Computed values

Task: estimate the DFT (LDA) result for SrCa2N2 in P-3m1, #164.
Answer: calculated smallest valence-to-conduction band gap at the same k-point 1.760 eV

Q: What does DFT-HSE06 give for the IrBiSe(001) surface in P213, #198 (9.4 Å thick)?
A: The calculated smallest valence-to-conduction band gap at the same k-point is 0.748 eV.

Q: What does LDA (VWN) give for a (001) slab of CsLiPbSe2 (approximately 10 Å thick, indexed in the unit cell of the ordered structure)?
A: The calculated smallest valence-to-conduction band gap at the same k-point is 1.568 eV.

Q: What does HISS+SOC give for the (11-20) surface of SrSnTeO6 in P312 (5.3 Å film)?
A: The calculated smallest valence-to-conduction band gap at the same k-point is 4.612 eV.

Task: estimate the DFT-HSE06 result for the (101) surface of BaIn2Te4 in P4/nbm (10.9 Å film).
Answer: calculated smallest valence-to-conduction band gap at the same k-point 1.857 eV

Task: estimate the BEEF-vdW result for the RaAg2SnSe4(010) surface in I222, #23 (11.3 Å thick).
Answer: calculated smallest valence-to-conduction band gap at the same k-point 1.192 eV

Task: estimate the optPBE-vdW result for the (100) surface of Ba2InO3F in P4/nmm (10.4 Å film).
Answer: calculated smallest valence-to-conduction band gap at the same k-point 1.732 eV

Q: What does DFT-HSE06 give for ThS2 in Fm-3m, #225?
A: The calculated smallest valence-to-conduction band gap at the same k-point is 3.366 eV.